β-Ga2O3 (C2/m) with Ta on 4.17% of the Ga sites (1.6×10²¹ cm⁻³), periodic array of neutral dopants, site beside 6 O, at the undoped r2SCAN lattice, site symmetry m, no spin-orbit coupling
functional: HSE06 on r2SCAN geometries
remark: not checked against measurements; unreliable, as the coarse k-mesh may polarize the carriers falsely
valence band edge spin splitting (minority minus majority): 0.000 eV
spin splitting at the bottom of the conduction band (E$_{minority}$ − E$_{majority}$): -0.028 eV

Mo-doped ZnO (P63mc, 6.25% of Zn sites substituted, 2.6×10²¹ cm⁻³), periodic neutral dopants, r2SCAN lattice of the undoped material, dopant site symmetry m, SOC not included
functional: HSE06 on r2SCAN geometries
remark: not checked against measurements; another form is close in energy, and other methods may prefer it; unreliable, as the coarse k-mesh may polarize the carriers falsely
valence band edge spin splitting (minority minus majority): 0.026 eV